- hexagonal CaY$_{2}$Al$_{6}$ [P6/mmm]: r²SCAN 4d orbital population per Y atom (occupied states) 2.3, Y 4d-band center vs. E$_{F}$ (occupied states) -2.05 eV, 3p orbital population per Al atom (occupied states) 2.3, Al 3p-band center vs. E$_{F}$ (occupied states) -2.67 eV
- Y3PdGa3Ge2 [P-62m]: r²SCAN 4p orbital population per Ga atom (occupied states) 2.2, Ga 4p-band center vs. E$_{F}$ (occupied states) -3.59 eV, 4s orbital population per Ge atom (occupied states) 1.3, Ge 4s-band center vs. E$_{F}$ (occupied states) -9.08 eV, 4p orbital population per Ge atom (occupied states) 2.9, Ge 4p-band center vs. E$_{F}$ (occupied states) -3.12 eV
- hexagonal MnAl$_{2}$Si [P6$_{3}$/mmc]: r²SCAN 3d orbital population per Mn atom (occupied states) 6.3, Mn 3d-band center vs. E$_{F}$ (occupied states) -1.59 eV, 3p orbital population per Al atom (occupied states) 2.2, Al 3p-band center vs. E$_{F}$ (occupied states) -4.44 eV, 3p orbital population per Si atom (occupied states) 2.7, Si 3p-band center vs. E$_{F}$ (occupied states) -4.24 eV
- tetragonal YHf$_{4}$Ru$_{5}$ [P4/mmm]: r²SCAN 4d orbital population per Y atom (occupied states) 2.1, Y 4d-band center vs. E$_{F}$ (occupied states) -2.16 eV, 5d orbital population per Hf atom (occupied states) 2.8, Hf 5d-band center vs. E$_{F}$ (occupied states) -2.79 eV, 4d orbital population per Ru atom (occupied states) 7.4, Ru 4d-band center vs. E$_{F}$ (occupied states) -2.43 eV
- rhombohedral La$_{2}$Ag$_{2}$Zn$_{15}$ [R$\bar{3}$m]: r²SCAN 5d orbital population per La atom (occupied states) 3.2, La 5d-band center vs. E$_{F}$ (occupied states) -2.03 eV, 4f orbital population per La atom (occupied states) 0.2, La 4f-band center vs. E$_{F}$ (occupied states) -1.62 eV, 4d orbital population per Ag atom (occupied states) 9.8, Ag 4d-band center vs. E$_{F}$ (occupied states) -5.23 eV
- tetragonal La$_{2}$ZnIn [P4/mmm]: r²SCAN 5s orbital population per In atom (occupied states) 1.2, In 5s-band center vs. E$_{F}$ (occupied states) -5.25 eV, 5p orbital population per In atom (occupied states) 2.0, In 5p-band center vs. E$_{F}$ (occupied states) -1.35 eV
- tetragonal HfTiCu$_{2}$Sn$_{4}$ [P4mm]: r²SCAN 5s orbital population per Sn atom (occupied states) 1.4, Sn 5s-band center vs. E$_{F}$ (occupied states) -7.76 eV, 5p orbital population per Sn atom (occupied states) 2.9, Sn 5p-band center vs. E$_{F}$ (occupied states) -3.41 eV
- monoclinic Tl$_{3}$MnPa$_{2}$S$_{6}$ [C2/m]: r2SCAN+rVV10 6s orbital population per Tl atom (occupied states) 1.8, occupied Tl 6s band center relative to the valence band maximum -5.84 eV, 6p orbital population per Tl atom (occupied states) 1.0, 3d orbital population per Mn atom (occupied states) 5.3, occupied Mn 3d band center relative to the valence band maximum -3.98 eV, 6d orbital population per Pa atom (occupied states) 2.5
- Ti5Nb2Mo5 [C2/m]: r²SCAN 3d orbital population per Ti atom (occupied states) 2.8, Ti 3d-band center vs. E$_{F}$ (occupied states) -1.45 eV, 4d orbital population per Nb atom (occupied states) 4.3, Nb 4d-band center vs. E$_{F}$ (occupied states) -1.92 eV, 4d orbital population per Mo atom (occupied states) 5.4, Mo 4d-band center vs. E$_{F}$ (occupied states) -1.87 eV
- triclinic C$_{4}$H$_{14}$Cl$_{2}$N$_{2}$S$_{2}$Te [P$\bar{1}$]: r2SCAN+rVV10 5s orbital population per Te atom (occupied states) 1.9, occupied Te 5s band center relative to the valence band maximum -10.17 eV, 5p orbital population per Te atom (occupied states) 3.6, occupied Te 5p band center relative to the valence band maximum -1.88 eV, 3p orbital population per S atom (occupied states) 4.2, occupied S 3p band center relative to the valence band maximum -2.44 eV
- triclinic MgCrV(PO$_{4}$)$_{2}$F$_{2}$ [P$\bar{1}$]: r2SCAN+U 2p orbital population per O atom (occupied states) 5.1, occupied O 2p band center relative to the valence band maximum -4.32 eV, 2p orbital population per F atom (occupied states) 5.7, occupied F 2p band center relative to the valence band maximum -5.95 eV
- tetragonal Ba$_{2}$CuMoO$_{6}$ [I4/mmm]: r2SCAN+U 2p orbital population per O atom (occupied states) 5.1, occupied O 2p band center relative to the valence band maximum -2.14 eV
- La4InBiO [Cmcm]: r2SCAN+rVV10 2p orbital population per O atom (occupied states) 4.7, O 2p-band center vs. E$_{F}$ (occupied states) -5.16 eV
- monoclinic Cs$_{3}$Y$_{2}$ScS$_{6}$ [C2/m]: r2SCAN+rVV10 5p orbital population per Cs atom (occupied states) 5.9, occupied Cs 5p band center relative to the valence band maximum -8.13 eV, 4d orbital population per Y atom (occupied states) 1.7, 3d orbital population per Sc atom (occupied states) 1.5, 3p orbital population per S atom (occupied states) 5.0, occupied S 3p band center relative to the valence band maximum -1.48 eV
- La4PCl5 [C2/m]: r2SCAN+rVV10 5d orbital population per La atom (occupied states) 1.9, La 5d-band center vs. E$_{F}$ (occupied states) -3.09 eV, 4f orbital population per La atom (occupied states) 0.2, La 4f-band center vs. E$_{F}$ (occupied states) -2.96 eV, 3p orbital population per P atom (occupied states) 3.4, P 3p-band center vs. E$_{F}$ (occupied states) -3.16 eV
- Zr4InAlN2 [P-6m2]: r²SCAN 3p orbital population per Al atom (occupied states) 2.2, Al 3p-band center vs. E$_{F}$ (occupied states) -2.40 eV, 2p orbital population per N atom (occupied states) 4.0, N 2p-band center vs. E$_{F}$ (occupied states) -5.36 eV